Calculated properties

When the Sn₂Zr(131) surface (Fddd, orthorhombic) is calculated with r2SCAN+rVV10, the surface energy γ is 1.32 J/m^2.
We ran DFT-r2SCAN on the Ba₂N₃U(001) surface (Cmme, orthorhombic) and found that its surface energy γ is 0.41 J/m^2.
When the RuSc₃Si₃(102) surface (Pnma, orthorhombic) is calculated with DFT-r2SCAN, the surface energy γ is 1.69 J/m^2.
When the rhombohedral CNi₃(112̄6) surface (treated as non-magnetic) is calculated with DFT-r2SCAN, the surface energy γ is 2.18 J/m^2.
When the (001) surface of NbAs (I41md) is calculated with r2SCAN+rVV10, the surface energy γ is 2.39 J/m^2.
When the H₄Na₂O₇Te₂(011̄) surface (P1̄, triclinic) is calculated with r2SCAN+rVV10, the surface energy γ is 0.48 J/m^2.
When the Ga₃Ti₅Zn(101̄1) surface (P6₃/mcm, hexagonal) is calculated with DFT-r2SCAN, the surface energy γ is 1.91 J/m^2.
We ran r2SCAN+rVV10 on the (010) surface of Cs2TeSe3 (P21/c) and found that its surface energy γ is 0.21 J/m^2.
When the AuIn₄Ni(101) surface (P4/mmm, tetragonal) (treated as non-magnetic) is calculated with DFT-r2SCAN, the surface energy γ is 0.81 J/m^2.
When the CsHg₃Pt(210) surface (Pm3̄m, cubic) is calculated with DFT-r2SCAN, the surface energy γ is 0.50 J/m^2.
When the CaP₂Sr(101̄1) surface (P6̄2m, hexagonal) is calculated with DFT-r2SCAN, the surface energy γ is 0.86 J/m^2.
We ran DFT-r2SCAN on the PdRe(001) surface (P4/mmm, tetragonal) and found that its surface energy γ is 2.21 J/m^2.
We ran r2SCAN+rVV10 on the Hg₂Te₅Tl₅(201̄) surface (C2/m, monoclinic) and found that its surface energy γ is 0.35 J/m^2.
When the (111) surface of TcNi7 (Fm-3m) is calculated with DFT-r2SCAN, the surface energy γ is 2.13 J/m^2.
When the hexagonal FeGe(101̄3) surface (P6/mmm, hexagonal) is calculated with DFT-r2SCAN, the surface energy γ is 1.36 J/m^2.
We ran r2SCAN+rVV10 on the Se₄SnSrZn(311) surface (Fdd2, orthorhombic) and found that its surface energy γ is 0.55 J/m^2.
We ran DFT-PBEsol on the Sn₂Ti₅(112) surface (C2/m, monoclinic) and found that its surface energy γ is 1.54 J/m^2.
We ran DFT-PBEsol on the C₃Ta₂Zr(101̄3) surface (P3̄m1, trigonal) and found that its surface energy γ is 2.42 J/m^2.
When the (131) surface of Y6BeSe5 (C2/m) is calculated with DFT-r2SCAN, the surface energy γ is 0.70 J/m^2.
When the melilite-type O₇Si₂Sr₂Zn(101) surface is calculated with DFT-r2SCAN, the surface energy γ is 0.98 J/m^2.
When the AlFe₃Zr₂(101̄1) surface (P6₃/mmc, hexagonal) is calculated with DFT-r2SCAN, the surface energy γ is 2.30 J/m^2.
When the (100) surface of defect chalcopyrite HgIn2Te4 (I-4) is calculated with r2SCAN+rVV10, the surface energy γ is 0.46 J/m^2.
We ran r2SCAN+U on the MnNa₂O₃(101̄) surface (C2/m, monoclinic) and found that its surface energy γ is 0.74 J/m^2.
We ran DFT-r2SCAN on the BiCaCl₆K(001) surface (P2₁, monoclinic) and found that its surface energy γ is 0.16 J/m^2.
We ran DFT-r2SCAN on the Rh₃Sr₂Zn(101̄1) surface (R3̄m, rhombohedral) and found that its surface energy γ is 1.02 J/m^2.
When the Al₆CoGe₂(112̄0) surface (P6̄2m, hexagonal) (treated as non-magnetic) is calculated with r2SCAN+rVV10, the surface energy γ is 1.23 J/m^2.
We ran DFT-r2SCAN on the SeTeZn₂(112) surface (P4̄m2, tetragonal) and found that its surface energy γ is 0.33 J/m^2.
We ran r2SCAN+U on the (010) surface of BaNi2F6 (Pnma) and found that its surface energy γ is 0.64 J/m^2.
When the Au₅CaSc₄(001) surface (P4/mmm, tetragonal) is calculated with DFT-r2SCAN, the surface energy γ is 1.07 J/m^2.
When the La₂LiO₆Sb(011) surface (P2₁/c, monoclinic) is calculated with DFT-r2SCAN (remark: perhaps lowered by a distortion), the surface energy γ is 1.16 J/m^2.
We ran r2SCAN+rVV10 on the Ca₃In₄Sn(114) surface (Cmcm, orthorhombic) and found that its surface energy γ is 0.74 J/m^2.
When the NTc₂(0001) surface (P6₃/mmc, hexagonal) is calculated with DFT-PBEsol, the surface energy γ is 1.81 J/m^2.